First-principles data

[r2SCAN+rVV10] monolayer WSi2N4 on Rh(111): Wad (unrelaxed) = 0.541 J m⁻², interfacial separation d_int = 3.067 Å, contact work function = 5.274 eV, vacuum level (VL) shift due to the added sheet = -1.040 eV
[r2SCAN+rVV10 with HSE06 band edges] CuCrO2(1-102)/cubic ZrO2(110) heterojunction: VBO (film − the substrate) = 1.98 eV, CBO (film − the substrate) = 0.24 eV
[r2SCAN+rVV10] P-1 HfZrO4(001) on Fm-3m TaC(100) (remark: this method missed its lab check): out-of-plane static dielectric constant of the film = 15.4
[r2SCAN+rVV10] hexagonal MoS2(0001) with a WC(10-11) overlayer: minimum interfacial distance = 2.42 Å, interface dipole Δ = -0.62 eV
[r2SCAN+rVV10 with HSE06 band edges] Ca3PN(110)/Si(110) heterojunction: VBO (film − the substrate) = 0.08 eV, CBO (film − the substrate) = 0.58 eV
[r²SCAN] Ba/amorphous HfO2 (remark: a learned potential made the glass; this method failed a lab check: effective work function on HfO₂): effective work function (EWF) = 3.299 eV
[r2SCAN+rVV10] Mg2V2O7(010) with an Ag(111) overlayer: minimum interfacial distance = 2.32 Å, interface dipole Δ = -0.49 eV
[r2SCAN+rVV10 with HSE06 band edges] ML ZrSe3 in contact with Au(100) (remark: the sheet didn't stay whole; this method failed a lab check: a barrier's change between two contacts, against spectra): n-SBH = 0.509 eV, p-SBH = 0.714 eV
[HSE] Er in place of Co at the interface of CoSi2(001) on Si(001), sevenfold, 1.69×10¹⁴ per cm² (remark: another sort of site lies lower; a lone dopant may differ; an idealized interface; the same calculation in r2SCAN failed its lab check): electron SBH = 0.22 eV, p-type Schottky barrier height = 0.93 eV
[r2SCAN+rVV10] Fd-3m LaMg2(111) on Fm-3m PtSn2(111): work per unit area to separate the interface into two free surfaces = 1.98 J m⁻², minimum interfacial distance = 2.97 Å, work function difference (film minus the substrate) = -1.20 eV
[HSE06 with r2SCAN's spin-orbit shift] 1L-HfS3/1L-MoS2: theoretical energy gap of the bottom layer = 2.074 eV, theoretical energy gap of the top layer = 1.937 eV
[r2SCAN+rVV10 with HSE06 band edges] Fm-3m YN(100) on Pm-3m LaAlO3(100): VBO (film − the substrate) = 3.02 eV, CBO (film − the substrate) = -0.78 eV